{"formula": "Sr3Y4O9", "sg": "R3, no. 146", "xc": "r²SCAN+rVV10, harmonic", "lowest optical phonon at Γ (negative if imaginary) by r2SCAN [cm⁻¹]": 74, "highest phonon at Γ without the LO shift by r2SCAN [cm⁻¹]": 664, "lowest phonon among the waves that double the cell (negative if imaginary) by r2SCAN [cm⁻¹]": 47, "most imaginary phonon (negative, or 0 if there is none) by r2SCAN [cm⁻¹]": 0, "top of the phonon spectrum by r2SCAN [cm⁻¹]": 664, "mean phonon frequency by r2SCAN [cm⁻¹]": 278}
{"formula": "Cd4ZnS5", "sg": "I-4, no. 82", "xc": "r²SCAN+rVV10, harmonic", "lowest optical phonon at Γ (negative if imaginary) by r2SCAN [cm⁻¹]": 59, "highest phonon at Γ without the LO shift by r2SCAN [cm⁻¹]": 307, "lowest phonon among the waves that double the cell (negative if imaginary) by r2SCAN [cm⁻¹]": 40, "most imaginary phonon (negative, or 0 if there is none) by r2SCAN [cm⁻¹]": 0, "top of the phonon spectrum by r2SCAN [cm⁻¹]": 318, "mean phonon frequency by r2SCAN [cm⁻¹]": 183}
{"formula": "PtSnSi", "sg": "R-3m, no. 166", "xc": "r²SCAN+rVV10, harmonic", "lowest optical phonon at Γ (negative if imaginary) by r2SCAN [cm⁻¹]": 54, "highest phonon at Γ without the LO shift by r2SCAN [cm⁻¹]": 340, "lowest phonon among the waves that double the cell (negative if imaginary) by r2SCAN [cm⁻¹]": 35, "most imaginary phonon (negative, or 0 if there is none) by r2SCAN [cm⁻¹]": 0, "top of the phonon spectrum by r2SCAN [cm⁻¹]": 373, "mean phonon frequency by r2SCAN [cm⁻¹]": 172}
{"formula": "CaGeTe2", "sg": "Pm, no. 6", "xc": "r²SCAN+rVV10, harmonic", "lowest optical phonon at Γ (negative if imaginary) by r2SCAN [cm⁻¹]": 49, "highest phonon at Γ without the LO shift by r2SCAN [cm⁻¹]": 192, "lowest phonon among the waves that double the cell (negative if imaginary) by r2SCAN [cm⁻¹]": 27, "most imaginary phonon (negative, or 0 if there is none) by r2SCAN [cm⁻¹]": 0, "top of the phonon spectrum by r2SCAN [cm⁻¹]": 219, "mean phonon frequency by r2SCAN [cm⁻¹]": 116}
{"formula": "Ca2ZnN", "sg": "Cmcm, no. 63", "xc": "r²SCAN, harmonic", "lowest optical phonon at Γ (negative if imaginary) by r2SCAN [cm⁻¹]": 71, "highest phonon at Γ without the LO shift by r2SCAN [cm⁻¹]": 473, "lowest phonon among the waves that double the cell (negative if imaginary) by r2SCAN [cm⁻¹]": -59, "most imaginary phonon (negative, or 0 if there is none) by r2SCAN [cm⁻¹]": -59, "top of the phonon spectrum by r2SCAN [cm⁻¹]": 476}
{"formula": "Pd2HfGa", "sg": "Fm-3m", "xc": "r²SCAN, harmonic", "lowest optical phonon at Γ (negative if imaginary) by r2SCAN [cm⁻¹]": 77, "highest phonon at Γ without the LO shift by r2SCAN [cm⁻¹]": 149, "lowest phonon among the waves that double the cell (negative if imaginary) by r2SCAN [cm⁻¹]": 36, "most imaginary phonon (negative, or 0 if there is none) by r2SCAN [cm⁻¹]": -16, "top of the phonon spectrum by r2SCAN [cm⁻¹]": 172}
{"formula": "K2Na2ZnP2", "sg": "R-3m, no. 166", "xc": "r²SCAN, harmonic", "lowest optical phonon at Γ (negative if imaginary) by r2SCAN [cm⁻¹]": 57, "highest phonon at Γ without the LO shift by r2SCAN [cm⁻¹]": 420, "lowest phonon among the waves that double the cell (negative if imaginary) by r2SCAN [cm⁻¹]": 22, "most imaginary phonon (negative, or 0 if there is none) by r2SCAN [cm⁻¹]": 0, "top of the phonon spectrum by r2SCAN [cm⁻¹]": 453, "mean phonon frequency by r2SCAN [cm⁻¹]": 143}
{"formula": "Ti8O13", "sg": "C2/m, no. 12", "xc": "r²SCAN, harmonic", "lowest optical phonon at Γ (negative if imaginary) by r2SCAN [cm⁻¹]": 87, "highest phonon at Γ without the LO shift by r2SCAN [cm⁻¹]": 632, "lowest phonon among the waves that double the cell (negative if imaginary) by r2SCAN [cm⁻¹]": 52, "most imaginary phonon (negative, or 0 if there is none) by r2SCAN [cm⁻¹]": 0, "top of the phonon spectrum by r2SCAN [cm⁻¹]": 672, "mean phonon frequency by r2SCAN [cm⁻¹]": 370}
{"formula": "YTaGe", "sg": "P4/nmm, no. 129", "xc": "r²SCAN, harmonic", "lowest optical phonon at Γ (negative if imaginary) by r2SCAN [cm⁻¹]": 117, "highest phonon at Γ without the LO shift by r2SCAN [cm⁻¹]": 217, "lowest phonon among the waves that double the cell (negative if imaginary) by r2SCAN [cm⁻¹]": 45, "most imaginary phonon (negative, or 0 if there is none) by r2SCAN [cm⁻¹]": 0, "top of the phonon spectrum by r2SCAN [cm⁻¹]": 220, "mean phonon frequency by r2SCAN [cm⁻¹]": 155}
{"formula": "Au2TiAl", "sg": "Fm-3m, no. 225", "xc": "r²SCAN, harmonic", "lowest optical phonon at Γ (negative if imaginary) by r2SCAN [cm⁻¹]": 80, "highest phonon at Γ without the LO shift by r2SCAN [cm⁻¹]": 222, "lowest phonon among the waves that double the cell (negative if imaginary) by r2SCAN [cm⁻¹]": -16, "most imaginary phonon (negative, or 0 if there is none) by r2SCAN [cm⁻¹]": -16, "top of the phonon spectrum by r2SCAN [cm⁻¹]": 266}
{"formula": "SbSe2", "sg": "C2/m", "xc": "r²SCAN+rVV10, harmonic", "lowest optical phonon at Γ (negative if imaginary) by r2SCAN [cm⁻¹]": 22, "highest phonon at Γ without the LO shift by r2SCAN [cm⁻¹]": 261, "lowest phonon among the waves that double the cell (negative if imaginary) by r2SCAN [cm⁻¹]": 12, "most imaginary phonon (negative, or 0 if there is none) by r2SCAN [cm⁻¹]": 0, "top of the phonon spectrum by r2SCAN [cm⁻¹]": 261, "mean phonon frequency by r2SCAN [cm⁻¹]": 122}
{"formula": "Li2Cd3O4", "sg": "R-3m", "xc": "r²SCAN, harmonic", "lowest optical phonon at Γ (negative if imaginary) by r2SCAN [cm⁻¹]": 75, "highest phonon at Γ without the LO shift by r2SCAN [cm⁻¹]": 593, "lowest phonon among the waves that double the cell (negative if imaginary) by r2SCAN [cm⁻¹]": 40, "most imaginary phonon (negative, or 0 if there is none) by r2SCAN [cm⁻¹]": 0, "top of the phonon spectrum by r2SCAN [cm⁻¹]": 666, "mean phonon frequency by r2SCAN [cm⁻¹]": 291}
{"formula": "Li2Zn(CO3)2", "sg": "R-3", "xc": "r²SCAN+rVV10, harmonic", "lowest optical phonon at Γ (negative if imaginary) by r2SCAN [cm⁻¹]": 129, "highest phonon at Γ without the LO shift by r2SCAN [cm⁻¹]": 1422, "lowest phonon among the waves that double the cell (negative if imaginary) by r2SCAN [cm⁻¹]": 29, "most imaginary phonon (negative, or 0 if there is none) by r2SCAN [cm⁻¹]": 0, "top of the phonon spectrum by r2SCAN [cm⁻¹]": 1584, "mean phonon frequency by r2SCAN [cm⁻¹]": 553}
{"formula": "CsHg8", "sg": "I4/mmm", "xc": "r²SCAN, harmonic", "lowest optical phonon at Γ (negative if imaginary) by r2SCAN [cm⁻¹]": -16, "highest phonon at Γ without the LO shift by r2SCAN [cm⁻¹]": 70, "lowest phonon among the waves that double the cell (negative if imaginary) by r2SCAN [cm⁻¹]": -15, "most imaginary phonon (negative, or 0 if there is none) by r2SCAN [cm⁻¹]": -16, "top of the phonon spectrum by r2SCAN [cm⁻¹]": 74}
{"formula": "Fe6GeB2", "sg": "C2/m", "xc": "r²SCAN, harmonic", "lowest optical phonon at Γ (negative if imaginary) by r2SCAN [cm⁻¹]": 103, "highest phonon at Γ without the LO shift by r2SCAN [cm⁻¹]": 824, "lowest phonon among the waves that double the cell (negative if imaginary) by r2SCAN [cm⁻¹]": 52, "most imaginary phonon (negative, or 0 if there is none) by r2SCAN [cm⁻¹]": 0, "top of the phonon spectrum by r2SCAN [cm⁻¹]": 832, "mean phonon frequency by r2SCAN [cm⁻¹]": 299}
{"formula": "chalcopyrite BeSnAs2", "xc": "r²SCAN+rVV10, harmonic", "lowest optical phonon at Γ (negative if imaginary) by r2SCAN [cm⁻¹]": 82, "highest phonon at Γ without the LO shift by r2SCAN [cm⁻¹]": 526, "lowest phonon among the waves that double the cell (negative if imaginary) by r2SCAN [cm⁻¹]": 60, "most imaginary phonon (negative, or 0 if there is none) by r2SCAN [cm⁻¹]": 0, "top of the phonon spectrum by r2SCAN [cm⁻¹]": 535, "mean phonon frequency by r2SCAN [cm⁻¹]": 240}